| Compound | Space group | Method | Shortest center-to-vertex distance in the S coordination polyhedron [angstrom] | Maximum first-shell bond length around sulfur [angstrom] |
|---|---|---|---|---|
| Zn2Cu4SiGeS8 | #5 | HSE06 | 2.146 | 2.375 |
| Ni3S | #12 | r²SCAN | 2.167 | 2.457 |